Simulation summary

r2SCAN+rVV10 on rev-vdW-DF2 geometries run on pristine Ni(111), ordered monolayer of the sulfonic acid C8H18O3S (R-SO3H → RSO3* + ½ H2, R = octyl), 3.21 molecules per nm², 1 per cell (remark: not checked against measurements; uncertain by about 0.2 μB) finished: change in the ferromagnetic slab's spin moment on coating = 0.2 μB per molecule